Calculated properties

compound & space group & functional & calculated Eg [eV] \\
\hline
AgTaF6 & Ia-3 & HSE06 & 5.36 \\